First-principles data

Task: estimate the DFT-r2SCAN result for NbSmN2 (space group Pnma).
Answer: incompressibility 222 GPa